DFT results

* (101) La₂Hf₂O₅Se₂ surface [I4/mmm], 4.0 Å slab: HSE06 electron affinity 2.16 eV
* TaRhNi₄ [F4̄3m], neutral antisite rhodium on the nickel sublattice (RhNi), periodic cell with 24 atoms: LDA density of states within about 0.4 eV of the Fermi level 1.061 states/eV per atom
* Sc3InN4 [Pmmn], (001) surface, 12.7 Å film: HSE12 calculated band gap 0.99 eV
* Bi₃SeS₃ [P2₁/m], arsenic dopant on a selenium site (AsSe), 1 in every 4 substituted: PBEsol density of states within about 0.4 eV of the Fermi level 0.305 states/eV per atom